First-principles data

formula  space group  method  remark  σ_aa/τ at zero doping and T = 300 K [×10¹⁸ per Ω m s]  σ_aa/τ at zero doping and T = 600 K [×10¹⁸ per Ω m s]  σ_aa/τ at zero doping and T = 900 K [×10¹⁸ per Ω m s]  conductivity-to-relaxation-time ratio (undoped, b direction, 300 K) [×10¹⁸ per Ω m s]  conductivity-to-relaxation-time ratio (undoped, b direction, 600 K) [×10¹⁸ per Ω m s]  conductivity-to-relaxation-time ratio (undoped, b direction, 900 K) [×10¹⁸ per Ω m s]
Yb2CdSb2  No. 36  r²SCAN with spin–orbit coupling  The undoped crystal's own electrons and holes change the coefficient by 10 μV/K or more up to 10²¹ per cm³ at 300 K, up to 10²¹ at 600 K and up to 10²¹ at 900 K, and the second set's often at heavier doping and lower temperature too. Those values, of which some even have their sign reversed, hang on the overlap, and on giving electrons and holes the same relaxation time. r2SCAN can close a real gap. HSE06 gives these bands no gap; The holes are so heavy that they may hop rather than move in bands, which the calculation assumes  41  80  100  7.0  9.3  19